DFT results

Within RPBE on rescaled r²SCAN geometries, the Ni-C pair (Ni on Cu's site and interstitial C) in Cu [Fm-3m] (108-site supercell) (remark: not checked against measurements) is found to have a binding energy of the lowest-energy configuration found (positive = attractive) of 0.489 eV.